Calculations on Cr7Mo (01-12) (#166) (treated as non-magnetic) with DFT-r2SCAN yield an electron work function of 4.80 eV. With r2SCAN+rVV10, we obtain for CsCl-type GaRh (100) an electron work function of 4.44 eV. Calculations on ZnHf2N (011) (#63) with DFT-r2SCAN yield an electron work function of 3.77 eV. Calculations on Ir2La3B2N3 (112) (#139) with DFT-PBEsol yield an electron work function of 2.99 eV. Calculations on the (001) surface of HfZr4C5 (I4/mmm) with DFT-PBEsol yield an electron work function of 4.14 eV. With DFT-r2SCAN, we obtain for the (30-31) surface of ZrTi2 (P6/mmm) an electron work function of 3.20 eV. Calculations on Co2ZrSi2 (105) (#139) (treated as non-magnetic) with DFT-PBEsol yield an electron work function of 4.20 eV. With DFT-r2SCAN, we obtain for Ga4CoLu2Ge2 (116) (#139) (treated as non-magnetic) an electron work function of 4.19 eV. Calculations on V3Ta2Si3 (141) (#72) with DFT-r2SCAN yield an electron work function of 4.26 eV. Calculations on the (112) surface of MoB (I41/amd) with DFT-r2SCAN yield an electron work function of 4.76 eV. With DFT-PBEsol, we obtain for the (10-12) surface of Nb5Si3B (P63/mcm) an electron work function of 4.28 eV. With DFT-r2SCAN, we obtain for Sc2Y3Ge3 (10-12) (#193) an electron work function of 3.56 eV. Calculations on Y5Sb4Se (103) (#71) with r2SCAN+rVV10 yield an electron work function of 3.72 eV. With DFT-r2SCAN, we obtain for RuNbB (301) (#51) an electron work function of 4.25 eV. With DFT-r2SCAN, we obtain for the (113) surface of AgAu5Ga (P4/mmm) an electron work function of 4.85 eV. With r2SCAN+rVV10, we obtain for the (111) surface of ScPd (Pm-3m) an electron work function of 3.49 eV. With DFT-r2SCAN, we obtain for Ni3Si4 (10-11) (#166) (treated as non-magnetic) an electron work function of 4.85 eV. With r2SCAN+rVV10, we obtain for Sn2Ba3 (201) (#127) an electron work function of 2.80 eV. Calculations on Ga8IrZr2 (112) (#123) with DFT-r2SCAN yield an electron work function of 4.37 eV. Calculations on MAB phase manganese aluminum boride (101) with DFT-r2SCAN yield an electron work function of 4.75 eV. With DFT-r2SCAN, we obtain for In5Pd2Sr (121) (#71) an electron work function of 3.87 eV. Calculations on L12 Ir3Zr (111) (#221) with DFT-r2SCAN yield an electron work function of 4.70 eV. Calculations on the (110) surface of Co2TiSi (Fm-3m) with DFT-r2SCAN yield an electron work function of 4.37 eV. With DFT-r2SCAN, we obtain for the (100) surface of Ru2NbAl (Fm-3m) an electron work function of 3.60 eV.